{"compound": "Y2Mn2Ga2B", "space_group": "#12", "system": "+1% biaxial strain in the (100) plane", "method": "HSE06", "mean density of states in a window of roughly ±0.2 eV centred on EF [states/eV per atom]": 0.375, "energy difference ΔE with respect to the unstrained lattice [meV atom⁻¹]": 2.086, "direction-averaged in-plane stress σip (positive for tension) [GPa]": 1.933}
{"compound": "Ir2AlB", "space_group": "Cmcm", "system": "on the lattice of Ir2GaB", "method": "r2SCAN", "mean density of states in a window of roughly ±0.2 eV centred on EF [states/eV per atom]": 0.246}
{"compound": "Cs2MoCl4IBr", "space_group": "#107", "method": "r2SCAN", "mean density of states in a window of roughly ±0.2 eV centred on EF [states/eV per atom]": 0.729, "spin polarization ratio near the Fermi energy [%]": 100, "highest spin moment of any atom [μB]": 1.790}
{"compound": "Pd4CuIn", "space_group": "#216", "method": "r2SCAN", "mean density of states in a window of roughly ±0.2 eV centred on EF [states/eV per atom]": 0.569}
{"compound": "Cr2Ru", "space_group": "#227", "method": "r2SCAN", "mean density of states in a window of roughly ±0.2 eV centred on EF [states/eV per atom]": 0.751}
{"compound": "Hf3Co2Li3", "space_group": "P-62m", "method": "MS-B86bl", "mean density of states in a window of roughly ±0.2 eV centred on EF [states/eV per atom]": 0.751}
{"compound": "Nb4Mo3Ru", "space_group": "Pmmm", "method": "r2SCAN", "mean density of states in a window of roughly ±0.2 eV centred on EF [states/eV per atom]": 0.561}
{"compound": "IrGa2", "space_group": "Fm-3m", "method": "PBEsol", "mean density of states in a window of roughly ±0.2 eV centred on EF [states/eV per atom]": 0.428, "mean magnitude of the group velocity on the Fermi surface [10⁵ m/s]": 8.686}